DFT results

Q: What does r2SCAN+rVV10 give for an isolated slab with 6 metal-atom layers built from bulk ferroelectric Pca21 HfO2 in the (100) orientation (polar axis c, with 1 × (3 O replaced by 2 N) on each face per 25 Å² cell) (remark: not checked against measurements)?
A: The mean bond length of N bound to 4 cations (at the surface) is 2.12 Å, the mean Bader charge of N bound to 4 cations (at the surface) is -1.66 e, the mean bond length of O bound to 2 cations (at the surface) is 2.02 Å, the mean Bader charge of O bound to 2 cations (at the surface) is -1.30 e, the mean bond length of O bound to 4 cations (at the surface) is 2.22 Å and the mean Bader charge of O bound to 4 cations (at the surface) is -1.36 e.